| Formula | Case | Functional | Remark | Substitution energy (I taken from gaseous HI minus ½ H2, Si returned to solid Si) [eV] | Segregation energy (from the like site 4.5 Å deep, negative if this site is favored) [eV] |
|---|---|---|---|---|---|
| I_Si in the outermost plane of the mixed Mo/Si-terminated tetragonal MoSi2(110) surface | I relaxes off the site | r2SCAN+rVV10 on rescaled rev-vdW-DF2 geometries | the same calculation in rev-vdW-DF2 missed its lab check on pure metals | -0.94 | -5.83 |